Computed values

| crystal | symmetry | method | electric field gradient Vzz at Sb [×10²¹ V/m²] | (Vxx − Vyy)/Vzz at the Sb site | Sb quadrupolar coupling magnitude [MHz] | Sb NQR frequency ν_NQR (highest line) [MHz] |
|---|---|---|---|---|---|---|
| tetragonal Ni12Sn3Sb | P4/mmm | DFT-r2SCAN | 0.37 | 0.00 | 4.92 | 1.48 |